{"formula": "La8Pd2Se2S3O", "sg": "C2/m", "case": "at 3 GPa", "xc": "r²SCAN", "electronic density of states near the Fermi level (within about 0.4 eV) [states/eV per atom]": 0.574}
{"formula": "Nb₆MoNi₅", "sg": "Immm", "xc": "r²SCAN", "electronic density of states near the Fermi level (within about 0.4 eV) [states/eV per atom]": 1.108}
{"formula": "YBiS", "sg": "P4/nmm", "xc": "WC", "electronic density of states near the Fermi level (within about 0.4 eV) [states/eV per atom]": 0.129}
{"formula": "V₂GaS₄", "sg": "I4₁/amd", "xc": "HSE", "remark": "doubtful: the run may have ended in a false, metastable or unconverged electronic or spin state", "electronic density of states near the Fermi level (within about 0.4 eV) [states/eV per atom]": 0.167}
{"formula": "TaTiIr₁₀", "sg": "Pmmm", "xc": "r2SCAN-L", "electronic density of states near the Fermi level (within about 0.4 eV) [states/eV per atom]": 0.760}
{"formula": "tungsten(IV) oxide", "sg": "Pbcn", "case": "on the lattice of SnO2", "xc": "LDA", "electronic density of states near the Fermi level (within about 0.4 eV) [states/eV per atom]": 0.467}
{"formula": "FeCuAl", "sg": "P4/nmm", "case": "spins up-up-down-down", "xc": "HSE", "electronic density of states near the Fermi level (within about 0.4 eV) [states/eV per atom]": 0.267, "highest spin magnetic moment among all atomic sites [μB]": 2.657}
{"formula": "Mo₃Al₂C", "sg": "P4₁32", "case": "+1.5% biaxial strain in the (110) plane", "xc": "TM", "electronic density of states near the Fermi level (within about 0.4 eV) [states/eV per atom]": 0.654}